Simulation summary

When Cu2 Ir1 K2 O6 (R-3m, #166) is calculated with r²SCAN+U, the O 2p electron count per atom (filled states) is 4.9 and the occupied O 2p band center relative to the Fermi level is -3.46 eV. We ran r2SCAN on In4 Ir1 Mg1 (I4/mcm, #140) and found that its Ir 5d electron count per atom (filled states) is 8.3, its occupied Ir 5d band center relative to the Fermi level is -2.56 eV, its In 5s electron count per atom (filled states) is 1.2, its occupied In 5s band center relative to the Fermi level is -5.47 eV, its In 5p electron count per atom (filled states) is 2.1 and its occupied In 5p band center relative to the Fermi level is -3.30 eV.